First-principles data

compound, symmetry, case, method, remark, result
TaCrCa₂O₆, C2/m, "Cr-site Ti (Ti_{Cr}), 1 in 4", PBEsol, not the ground state, largest on-site spin moment 2.307 μB
MoTa₂ZrS₈, Pmm2, "neutral vacancy on the S sublattice (V_{S}) (next to 1 Ta and 2 Zr), 24-atom cell", r2SCAN+rVV10, -, largest on-site spin moment 0.272 μB
CrIn₂ScO₆, R3, -, PBEsol+U+SOC, -, largest on-site spin moment 2.996 μB; maximum absolute site-resolved orbital moment m_orb 0.030 μB
FeSc₂S₄, I4₁/amd, -, HSEsol, -, largest on-site spin moment 3.458 μB
SrV3O7, Pmmn, -, TASK, -, largest on-site spin moment 1.146 μB
(100)-oriented CrNa₂KO₄ surface, I4̄2m, 8.6 Å film, r2SCAN, -, largest on-site spin moment 0.898 μB
FeF₂ (iron(II) fluoride), C2/m, "(110) surface plane, 12.0 Å film", PBEsol, not the ground state, largest on-site spin moment 3.608 μB
EuMg2H6, P4/mmm, -, r2SCAN, -, largest on-site spin moment 6.779 μB
(100)-oriented PtCo₂Fe surface, I4̄m2, 3.6 Å film, HISS, -, largest on-site spin moment 3.495 μB
Ca2FeReO6, P21/c, "(010) surface, 5.5 Å film", HSE06, "doubtful: differences from other cells or methods may come from unequal k-meshes, smearings or other settings", largest on-site spin moment 3.302 μB
AuFeSr₂O₆, R3̄, -, HSE06, not the ground state, largest on-site spin moment 4.057 μB
Ti₂V₂O₇, P1̄, -, PBEsol+U, -, largest on-site spin moment 1.602 μB
stannite-type HgCu₂GeS₄, -, "Ge-site Na (Na_{Ge}), 1 in 4", PBEsol, -, largest on-site spin moment 0.054 μB
TiYSi₂O₇, C2, -, HLE17, -, largest on-site spin moment 0.948 μB
CoK₂S₂, Ibam, -, r2SCAN, not the ground state, largest on-site spin moment 2.429 μB
hexagonal gadolinium indate, -, -, MS0, -, largest on-site spin moment 6.823 μB
IrRb₂F₆, Fm3̄m, -, PBEsol, -, largest on-site spin moment 0.489 μB
(001)-oriented PuK₂Cl₆ surface, C2/m, 12.0 Å film, r2SCAN, "doubtful: the cells may be in different spin or electronic states, so their differences needn't come from the stated change", largest on-site spin moment 4.100 μB
GdNbO₄ (gadolinium niobate), P2/c, -, HSE06, -, largest on-site spin moment 6.939 μB
CuMnLi₁₄O₉, P3, -, HSE06, -, largest on-site spin moment 3.935 μB
MnCrY₂O₆, P2₁/c, -, r2SCAN, not the ground state, largest on-site spin moment 3.418 μB
MnCaSrSe₃, Cmcm, -, r2SCAN, not the ground state, largest on-site spin moment 4.326 μB
NdOBr (neodymium oxybromide), P4/nmm, -, MVS, -, largest on-site spin moment 2.883 μB
cubic perovskite NbBaO₃, Pm3̄m, "Nb-site Mo (Mo_{Nb}), 1 in 8", r2SCAN, "doubtful: differences from other cells or methods may come from unequal k-meshes, smearings or other settings", largest on-site spin moment 1.419 μB
VZnLa₂O₆, R3̄, -, N12, -, largest on-site spin moment 0.881 μB
OsTl₂NiO₆, Fm3̄m, -, optB86b-vdW, "not the ground state; doubtful: the moment doesn't fit the electron count, so bands are partly filled on this k-mesh", largest on-site spin moment 1.591 μB
(110)-oriented Fe₂Sc₃Mg surface, P4/mmm, 11.0 Å film, LDA, -, largest on-site spin moment 1.984 μB
Al2MnWO8, Cmmm, "(010) surface, 9.7 Å film", AM05, -, largest on-site spin moment 2.692 μB
NiMgO₂, Pmmm, -, LDA, -, largest on-site spin moment 1.215 μB
FeLaSrBaO₆, F4̄3m, -, PBEsol+SOC, not the ground state, largest on-site spin moment 2.393 μB; maximum absolute site-resolved orbital moment m_orb 0.006 μB
MnPbNa₂Cl₆, R3, -, TM, -, largest on-site spin moment 4.472 μB
(110)-oriented thortveitite-type manganese pyroarsenate surface, -, 15.7 Å film, r2SCAN, not the ground state; doubtful: the result may have an error that comes from the set-up or the analysis, largest on-site spin moment 4.417 μB